Crystal  Space group  Case  Functional  Remark  Result
tetragonal BaCaSr4In2O2  I4/mmm  shear strain of +3.38% between the [001] and [100] directions  r²SCAN  -  average nearest-neighbor distance 2.780 angstrom; shortest Sr nearest-neighbour distance 2.582 angstrom; distance from strontium to the furthest atom in its first coordination sphere 2.592 angstrom
tetragonal Sc2N  I41/amd  -  WC  -  calculated E_gap 0.00 eV
SrSiAs2  I-42d  -  GGA-PBEsol  doubtful  mean clamped-ion dielectric constant 11.68; isotropically averaged refractive index n(λ → ∞) 3.417
tetragonal Cs2HgSe2  I4/mmm  -  GGA-PBEsol  -  isotropically averaged refractive index n(λ → ∞) 1.882